Calculated properties

With r²SCAN+rVV10, we obtain for monoclinic CoP2O7 in C2, #5 a max. atomic spin moment m_s of 3.293 Bohr magnetons.
With PET-OMAD-S (machine-learned potential), we obtain for Mg_Na in monoclinic K3NaCu2As2 in Pm, #6 (1 in 4) a substitution energy E_sub of 0.4 eV.
Calculations on monoclinic Li2TlAsSe3S in Cm, #8 with SCAN0 yield a Li2TlAsS4–Li2TlAsSe4 mixing energy (I-42m endmembers as reference) of 1.833 meV per atom.
With PBEsol, we obtain for the (100) surface of Ir3Co in I4/mmm (7.5 Å film) a theoretical VBM–CBM gap of 0.0 eV.
With AM05, we obtain for the (010) orthorhombic Ga3NPAs surface in Imm2, #44 (5.5 Å film) an EA of 4.6 eV.
With HSE06, we obtain for the (110) half-Heusler YbPdBi surface (4.7 Å film) a theoretical VBM–CBM gap of 0.0 eV.
With r²SCAN+D3(BJ)-ATM, we obtain for neutral Sb_Cd in orthorhombic BaCaCdSb2 in Cmc21, #36 (30-atom cell) a total magnetization of the cell of 1 Bohr magnetons and a max. atomic spin moment m_s of 0.203 Bohr magnetons.
With TM, we obtain for D022-TiNi3 a density of states within about 0.2 eV of the Fermi energy of 0.787 states/eV per atom and an average Fermi velocity of 2.231 10⁵ m/s.
With LDA, we obtain for neutral Vac_In (site 2 of 2) in orthorhombic ordered In0.6Ga0.4N in Imm2, #44 (30-atom cell) a theoretical gap between the highest occupied and lowest unoccupied levels of 0.145 eV.
Calculations on the (100) tetragonal Y2HfRh2 surface in P4/mbm, #127 (6.9 Å film) with MACE-MPA-0 (machine-learned potential) yield an E_surf of 1.4 J m-2.
Calculations on tetragonal YCu4 in I4/mmm, #139 with BEEF-vdW yield a density of states within about 0.2 eV of the Fermi energy of 0.430 states/eV per atom.
Calculations on Y_Zr (site 3 of 3) in tetragonal Zr5Ru in P4/mmm, #123 (1 in 20) with PBEsol yield a substitution energy E_sub of 0.5 eV.
Calculations on LaScH2I4 in C2/m with TPSS (remark: doubtful: it includes the strain energy of another functional's geometry) yield a LaHI2–ScHI2 mixing energy (P63/mmc endmembers as reference) of 29.05 meV per atom.
With PET-OMat-S (machine-learned potential), we obtain for tetragonal Y4ZnAl in P4/mmm, #123 a heat of formation of -0.3 eV/atom.
With PBEsol, we obtain for tetragonal MgLa2P2 in P4/mbm, #127 a density of states within about 0.2 eV of the Fermi energy of 0.233 states/eV per atom, a Voigt–Reuss–Hill shear modulus of 46.76 GPa, a Hill Young's modulus E_H of 115.6 GPa, a C11 of 116.7 GPa, a C12 of 36.42 GPa and a C13 of 52.67 GPa.
With r²SCAN+SOC, we obtain for a neutral Ga vacancy (5-fold site) in Ba2AuGa3Ge4 in P-4m2 (30-atom cell) a density of states within about 0.4 eV of the Fermi energy of 0.353 states/eV per atom.
Calculations on the (11-20) surface of NbCu2 in P6/mmm (10.6 Å film) with HISS yield a density of states within about 0.2 eV of the Fermi energy of 0.553 states/eV per atom.
Calculations on the (010) monoclinic CsClF2 surface in C2/m, #12 (12.1 Å film) with HISS+SOC yield a VBM depth below vacuum of 8.0 eV.
With PBEsol, we obtain for tetragonal Ba4SnS5 in I4/m, #87 (remark: doubtful) an effective mass of electrons of 0.44 m_0.
With GAM, we obtain for I substituting for Se (site 4 of 4) in Pb5Sn2Se7 in C2/m (1 in 14) (remark: doubtful: the cells may differ in a second way, such as a distortion that only some of them made, so their differences needn't come from the stated change) a substitution energy E_sub of -0.1 eV.
Calculations on monoclinic Cd2ZnS2Te in Cm, #8 with PBEsol yield a volume of 25 Å3/atom.
With r2SCAN, we obtain for neutral Vac_W (site 3 of 4) in trigonal TaW4MoN6 in P3m1, #156 (48-atom cell) a mean outward relaxation of the nearest neighbours around the defect of -0.030 Å and a largest displacement magnitude among host-lattice atoms of 0.193 Å.
Calculations on the (10-10) surface of Ca3AgGa3Sn2 in P-62m (18.8 Å film) with MS-B86bl yield a work function Φ of 3.0 eV.
Calculations on a vanadium substitutional on Ta in cubic TaPdCu4 in F-43m, #216 (1 in 4) with r²SCAN+D3(BJ) yield a spin polarization near E_F of 7.14 %, a total magnetization of the cell of 2.28 Bohr magnetons and a max. atomic spin moment m_s of 2.230 Bohr magnetons.
With sX-LDA, we obtain for neutral Cl_i in trigonal TlHgInCl6 in P312, #149 (27-atom cell) (remark: doubtful) a theoretical largest spacing between adjacent energy levels near the Fermi level of 2.312 eV.
Calculations on Sb substituting for Mo (3-fold site) in MoReS3Te in Pm (1 in 4) with rVV10 yield a density of states within about 0.4 eV of the Fermi energy of 0.394 states/eV per atom.
With PBEsol, we obtain for PtAu5Cu6 in Immm a bulk elastic modulus of 182 GPa.
With r2SCAN, we obtain for neutral As_In (site 3 of 5) in monoclinic In5AlAs6 in Pm, #6 (24-atom cell) a mean outward relaxation of the nearest neighbours around the defect of -0.017 Å and a largest displacement magnitude among host-lattice atoms of 0.135 Å.
With HSE06, we obtain for O_N in cubic W3Ni2N in P4132, #213 (1 in 4) a substitution energy E_sub of -0.2 eV.
Calculations on the (110) tetragonal Ti5Rh4Pd surface in P4/mmm, #123 (8.2 Å film) with HISS (remark: doubtful: it includes the strain energy of another functional's geometry) yield an E_surf of 1.9 J m-2.
With r²SCAN+rVV10, we obtain for In_Si in orthorhombic Mg2GeSiN4 in Pmn21, #31 (1 in 4) a total magnetization of the cell of 1 Bohr magnetons and a max. atomic spin moment m_s of 0.192 Bohr magnetons.
Calculations on La_Y in monoclinic YCuSe2 in P21/c, #14 (1 in 8) with HSE06 yield a theoretical largest spacing between adjacent energy levels near the Fermi level of 1.788 eV and a theoretical gap between the highest occupied and lowest unoccupied levels of 1.788 eV.